DFT results

According to r2SCAN+rVV10, the reaction CH3* + H* → CH4(g) (recombinative desorption) at two bonded surface atoms (Ga-CH3 and N-H) on otherwise clean (10-10) surface of GaN subjected to −3.0% strain in the surface plane (slab model with a 1.24 nm² lateral cell) has a Bader charge of reacting Ga (TS) of 1.67 e, a Bader charge of reacting N (TS) of -1.63 e, a Bader charge of reacting H (TS) of 0.35 e and a Bader charge of reacting C (TS) of -0.48 e.

According to r2SCAN+rVV10, the reaction Hf(NMe2)4 → Hf(NMe2)3* + NMe2* (dissociative adsorption) on bare beta-Ga2O3(010) (slab model with a 1.37 nm² lateral cell) (remark: the saddle may be that of another motion) has a Bader charge of reacting Ga (TS) of 1.88 e, a Bader charge of reacting O (TS) of -1.33 e, a Bader charge of reacting Hf (TS) of 2.56 e and a Bader charge of reacting N (TS) of -1.27 e.